{"compound": "non-crystalline In-Ga oxide of metal composition In:Ga = 3:1", "system": "O atom (bonded to 2 In and 1 Ga; 2.82 Å from the defect) at interstitial H (charge -1; as H on metal; nearest metals Ga at 1.6 Å, In at 2.3 Å, In at 3.0 Å, Ga at 3.4 Å and In at 3.5 Å)", "method": "HSE06 on r2SCAN geometries", "remark": "such values missed their lab check; a learned potential made the glass; usually not the lowest form at this charge; includes a lasting rearrangement of the glass", "¹⁷O quadrupolar coupling constant C_Q [MHz]": 5.43}
{"compound": "amorphous In-Ga-Zn-O (In:Ga:Zn = 1:1:2)", "system": "O atom (bonded to 1 In, 1 Ga and 2 Zn; 3.69 Å from the defect) at interstitial H (charge +1; as a hydroxyl; nearest metals In at 2.7 Å, In at 2.8 Å, Zn at 2.9 Å, Zn at 2.9 Å and Ga at 3.1 Å)", "method": "HSE06 on r2SCAN geometries", "remark": "such values missed their lab check; a learned potential made the glass", "¹⁷O quadrupolar coupling constant C_Q [MHz]": 2.09}
{"compound": "non-crystalline Ga-Zn oxide of metal composition Ga:Zn = 2:1", "system": "O atom (bonded to 2 Ga and 1 Zn; 2.56 Å from the defect) at an O vacancy (charge +2; the missing O was bonded to 3 Ga; nearest metals Ga at 2.1 Å, Ga at 2.1 Å, Ga at 2.6 Å, Ga at 2.8 Å and Zn at 2.9 Å)", "method": "LAK on r2SCAN geometries", "remark": "such values missed their lab check; a learned potential made the glass", "¹⁷O quadrupolar coupling constant C_Q [MHz]": 4.58}
{"compound": "amorphous In-Ga-Zn-O (In:Ga:Zn = 5:1:6)", "system": "O atom (bonded to 1 Ga and 2 Zn; 3.33 Å from the defect) at interstitial H (charge +1; as a hydroxyl; nearest metals In at 2.5 Å, In at 2.6 Å, In at 2.7 Å, Ga at 2.7 Å and Zn at 3.0 Å)", "method": "HSE06 on r2SCAN geometries", "remark": "such values missed their lab check; a learned potential made the glass", "¹⁷O quadrupolar coupling constant C_Q [MHz]": 5.54}